Calculated properties

| Formula | Case | Method | Remark | Electrostatic potential step at D/ε0 = 2 V/nm [mV] |
|---|---|---|---|---|
| α-In2Se3-type monolayer of Al2Se3 in its polar form | the polar form is taken with its fourfold metal below and sixfold above, in an applied vertical field D/ε0, positive upward, atoms held fixed, steps are vacuum above minus below, without the applied field's own drop | LDA | not checked against measurements | -215.7 |